{"compound": "barium mercury antimonide Ba2HgSb2", "space_group": "Cmc2_1", "system": "(1 0 0) slab, 9.7 Å film", "method": "vdW-DF-cx", "electron affinity [eV]": 2.31}
{"compound": "alpha-TeO2", "space_group": "P41212", "system": "(100) surface, 12.1 Å film", "method": "HSE06", "electron affinity [eV]": 2.30}
{"compound": "K6O2Se (11-20) surface", "space_group": "P-31m", "system": "10.3 Å film", "method": "PBEsol", "electron affinity [eV]": 1.25}
{"compound": "ordered W0.25Mo0.75SeTe", "space_group": "Cm", "system": "atomically thin sheet, 3 layers", "method": "r2SCAN+D3(BJ)-ATM", "remark": "doubtful", "electron affinity [eV]": 5.50}
{"compound": "ordered In0.8Ga0.2As (1 0 0) surface", "space_group": "I-4m2", "system": "8.5 Å film", "method": "HISS", "electron affinity [eV]": 3.81}
{"compound": "Li3ClI2", "space_group": "Imm2", "system": "(100) surface, 6.4 Å film", "method": "HSE06", "electron affinity [eV]": 1.63}
{"compound": "Sr2OTe (1 1 0) surface", "space_group": "Cmcm", "system": "16.2 Å film", "method": "MS-B86bl", "electron affinity [eV]": 2.01}
{"compound": "francium platinum iodide Fr2PtI6", "system": "(111) thin film, about 13 Å thick (on the ordered crystal's own axes)", "method": "HSE06", "electron affinity [eV]": 4.43}
{"compound": "magnesium zinc oxide Mg2ZnO3", "space_group": "Cmmm", "system": "(0 1 0) slab, 12.7 Å film", "method": "r2SCAN+rVV10", "electron affinity [eV]": 2.39}
{"compound": "InAl4P4As", "space_group": "R3m", "system": "(11-20) surface, 4.0 Å film", "method": "LAK", "electron affinity [eV]": 3.52}
{"compound": "cesium tin mercury bromide Cs2SnHgBr6", "space_group": "R-3", "system": "(11-20) slab, 12.0 Å film", "method": "r²SCAN", "electron affinity [eV]": 4.55}
{"compound": "Y2NiAs2", "space_group": "P63/mmc", "system": "(11-20) surface, 6.1 Å film", "method": "PBEsol", "electron affinity [eV]": 3.82}